{"compound": "isolated system of one neutral magnesium atom and one neutral selenium atom", "system": "lowest electronic state found, positive if the Se end is positive", "method": "scalar-relativistic r²SCAN", "dipole moment function μ(R) at R = 0.5 Å [D]": 2.61, "dipole moment function μ(R) at R = 0.6 Å [D]": 1.95, "dipole moment function μ(R) at R = 0.7 Å [D]": 0.86, "dipole moment function μ(R) at R = 0.8 Å [D]": 0.11, "dipole moment function μ(R) at R = 0.9 Å [D]": -0.39, "dipole moment function μ(R) at R = 1 Å [D]": -0.79}
{"compound": "gaseous Al2(OSiMe3)2Cl4", "system": "from the crystal with space group P21/c, 2 formula units per primitive cell", "method": "rev-vdW-DF2", "magnitude of the molecular dipole [D]": 0.00, "harmonic wavenumber of the lowest-frequency vibrational mode [cm⁻¹]": 16, "average Al-Cl bond distance [angstrom]": 2.109, "average Al-O bond distance [angstrom]": 1.829, "mean bridged Al-Al distance [Å]": 2.704}